Computed values

[DFT-r2SCAN] SrCaAgGa (Amm2): ε2 at 3 eV excluding the intraband (Drude) term = 5.3, ε2 at 5 eV excluding the intraband (Drude) term = 3.8
[r²SCAN+U+rVV10] C10H20MnO12 (P-1, No. 2): me* = 2.40 m₀
[DFT-r2SCAN] TiNi14Sn (P4/mmm, No. 123): spontaneous magnetization = 0.45 T, spin polarization at the Fermi level = -73 %
[r²SCAN+rVV10] K3CeDy3S8 (R-3m, No. 166): enthalpy of formation = -2.15 eV per atom
[DFT-r2SCAN] Mg4In2Bi (Cmcm): average Bader volume of Mg = 10.5 Å3, average Bader volume of In = 42.4 Å3, average Bader volume of Bi = 49.6 Å3
[DFT-HSE06] Tb2ZrSe5 (Pnma, No. 62) (remark: 4f levels left out): calculated band gap = 1.54 eV
[DFT-r2SCAN] Mn2Pd8Te (Immm, No. 71): worst-axis resistivity scaling figure of merit ρ0 × λ = 25.1 ×10⁻¹⁶ Ω m²
[r²SCAN+U+rVV10] RbTlMnBr6 (P-31c, No. 163): net magnetization = 0.33 μB per atom